Calculated properties

Nb4C3N (space group Fmm2) / GGA-PBEsol / ΔH_f: -0.51 eV per atom
WMoCs4O4S4 (space group C2) / DFT-LDA (remark: doubtful: it includes the strain energy of another functional's geometry) / ΔH_f: -1.76 eV per atom
CaBaAs2 (space group P-6m2) / r²SCAN / ΔH_f: -1.30 eV per atom
RhGeO4 (space group Cmmm) / TPSS (remark: doubtful: it includes the strain energy of another functional's geometry) / ΔH_f: -1.19 eV per atom
indium antimonide (space group R-3m) / HSE / ΔH_f: 0.00 eV per atom; vs expt.: InSb (cubic, F-43m): formation enthalpy -30.5 kJ/mol (298 K)
GaPd2SrP (space group I4mm) / GGA-PBEsol / ΔH_f: -0.84 eV per atom
AlGa3N2SbP (space group Cm) / PBEsol+D3(BJ) (remark: doubtful: it includes the strain energy of another functional's geometry) / ΔH_f: -0.15 eV per atom
Co5Al3 (space group Im-3m) / r²SCAN / ΔH_f: -0.40 eV per atom
LaYAg2Te4 (space group P21) / DFT-LDA / ΔH_f: -0.93 eV per atom
Ca2Pd4SiGeBi2 (space group Amm2) / r²SCAN / ΔH_f: -0.62 eV per atom
tantalum digermanide (space group I4/mmm) / PET-OMat-S (machine-learned potential) / ΔH_f: -0.17 eV per atom
Au2PtPd3Hf2 (space group C222) / RPA@r2SCAN / ΔH_f: -0.80 eV per atom
copper(I) nitrate (space group R-3c) / r²SCAN / ΔH_f: -0.29 eV per atom
CdAgCa2 (space group Fm-3m) / GGA-PBEsol / ΔH_f: -0.30 eV per atom
NbZnLaBaO6 (space group P1) / r²SCAN / ΔH_f: -3.00 eV per atom
InNa2PS4 (space group I-42m) / SG4 / ΔH_f: -0.61 eV per atom